Au2PbGeSe4 (I-4, No. 82) was studied in PBE, where its V/N equals 29 Å3/atom.